| crystal | symmetry | case | method | remark | defect formation energy [eV] |
|---|---|---|---|---|---|
| Ga$_2$AlInAs$_2$BiSb | Pm | neutral antimony vacancy, 32-atom cell, from the pure elements | GGA-PBE | doubtful: it includes the strain energy of another functional's geometry | 1.42 |